{"formula": "Q³ α-cristobalite SiO2(101) surface (4.9 SiOH nm⁻²)", "case": "band of the wag of CH2 bonded to two C (mixed with the bend of CH bonded to two C and Ru; the higher in wavenumber of 2 such; one mode per cell) at the reacting site after the step Ru(chd)(CO)3 → Ru(chd)(CO)2* + CO (chd = 1,3-cyclohexadiene), 1.6 nm² surface cell", "xc": "rev-vdW-DF2", "remark": "such values missed their lab check in r2SCAN+rVV10; the product may have lower forms", "wave number (harmonic) [cm^-1]": 1297}
{"formula": "otherwise H-saturated Si(110) surface", "case": "band of the symmetric Ge-H stretch of GeH3 bonded to Si (mixed with the symmetric Ge-H stretch of GeH3 bonded to Ge; one mode per cell) at the reacting site after the step Ge2H6(g) → GeH3* + GeH3* (at two bonded surface atoms (bare Si and bare Ge)), 1.3 nm² surface cell", "xc": "PBEsol", "remark": "the product may have lower forms", "wave number (harmonic) [cm^-1]": 2047}
{"formula": "β-Si3N4(0001) with OH and NH coverages of 6.0 and 6.0 nm⁻²", "case": "band of the rock of CH3 bonded to N (mixed with the antisymmetric deformation of CH3 bonded to N; the highest in wavenumber of 3 such; 3 modes per cell) at the reacting site after the step O-H* + Hf(NMe2)4 → O-Hf(NMe2)3* + HNMe2, 1.5 nm² surface cell", "xc": "r²SCAN+rVV10", "remark": "such values missed their lab check in r2SCAN+rVV10; the product may have lower forms", "harmonic vibrational frequency (intensity-weighted average) [cm^-1]": 1284}
{"formula": "Mo(110) (clean)", "case": "band of the C-O stretch of CO bonded to W (2 modes per cell) at the reacting site after the step W(CO)6 → W(CO)5* + CO*, 1.1 nm² surface cell", "xc": "r²SCAN+rVV10", "remark": "such values missed their lab check in r2SCAN+rVV10; the product may have lower forms", "harmonic vibrational frequency (intensity-weighted average) [cm^-1]": 2093}
{"formula": "InP", "case": "complex of a Mg-on-In substitution and a P-on-In antisite, charge -1, C1 symmetry, local vibrational mode: the 11th highest of 14 found about its light atoms, in a phonon gap", "xc": "r2SCAN", "remark": "its lab check passed, but had no case like this; further local modes may be missing", "wave number within the harmonic approximation [cm^-1]": 216, "harmonic frequency with ²⁶Mg replacing ²⁴Mg at the defect's Mg site [cm^-1]": 215}
{"formula": "AlN", "case": "complex of a Hf-on-Al substitution and an interstitial H atom, charge -1, C1 symmetry, local vibrational mode: the 2nd highest of 3", "xc": "r2SCAN", "wave number within the harmonic approximation [cm^-1]": 1503, "harmonic frequency with the defect's H replaced by D [cm^-1]": 1085}
{"formula": "Ir(111) (clean)", "case": "band of the Hf-N stretch of N bonded to two C and Hf (mixed with the rock of CH3 bonded to N; one mode per cell) at the reacting site after the step Hf(NMe2)4 → Hf(NMe2)3* + NMe2*, 1.0 nm² surface cell", "xc": "rev-vdW-DF2", "remark": "such values missed their lab check in r2SCAN+rVV10; the product may have lower forms", "wave number (harmonic) [cm^-1]": 508}
{"formula": "4H-SiC", "case": "complex of a Si-on-C antisite and a Si-on-C antisite, 4H polytype, charge 0, Cs symmetry, local vibrational mode: the highest of 5, in a phonon gap", "xc": "r2SCAN", "remark": "its lab check passed, but had no case like this", "wave number within the harmonic approximation [cm^-1]": 690, "harmonic vibrational frequency with silicon-30 substituted for the defect's silicon-28 atom [cm^-1]": 686}
{"formula": "amorphous Al2O3 surface model (OH coverage = 7.2 nm⁻²)", "case": "band of the Al-O stretch of OH bonded to Al (one mode per cell) at the reacting site before the step O-H* + SiMe3(NMe2) → O-SiMe3* + HNMe2, 1.1 nm² surface cell", "xc": "rev-vdW-DF2", "remark": "such values missed their lab check in r2SCAN+rVV10; one small patch, and a learned potential made the glass", "wave number (harmonic) [cm^-1]": 795}
{"formula": "amorphous InGaZnO4 surface model (OH coverage = 6.9 nm⁻²)", "case": "gain peak (mostly the O-H stretch of hydrogen-bonded OH bonded to two Zn) in the infrared difference spectrum (after less before, reacting groups only, field normal to the surface, 20 cm-1 line width) of the step O-H* + O-WF5* → (O)2WF4* + HF (earlier: WF6 binds at O-H and loses F as HF), 1.2 nm² surface cell", "xc": "r²SCAN+rVV10", "remark": "such values missed their lab check in r2SCAN+rVV10; one small patch, and a learned potential made the glass; the product may have lower forms", "wave number (harmonic) [cm^-1]": 3620}
{"formula": "2H-MoS2", "case": "complex of a N-on-S substitution and a S vacancy defect, 2H polytype, at the measured lattice, charge 0, Cs but nearly C3v symmetry, local vibrational mode: the 3rd highest of 3", "xc": "r2SCAN", "remark": "may lie within the host's longitudinal optical band", "wave number within the harmonic approximation [cm^-1]": 497, "harmonic vibrational frequency with the defect's ¹⁴N replaced by ¹⁵N [cm^-1]": 489}
{"formula": "aminated m-HfO2(001) (bridging NH2: 3.8 nm⁻², bridging OH: 3.8 nm⁻²)", "case": "band of the symmetric Hf-N stretch of NH bonded to two Hf and Mo (mixed with the antisymmetric Hf-O stretch of O bonded to two Hf and Mo; one mode per cell) at the reacting site after the step N-H* + MoO2Cl2 → N-MoO2Cl* + HCl, 1.1 nm² surface cell", "xc": "r²SCAN+rVV10", "remark": "such values missed their lab check in r2SCAN+rVV10; the product may have lower forms; less sure, as it couples to atoms that were held", "wave number (harmonic) [cm^-1]": 498}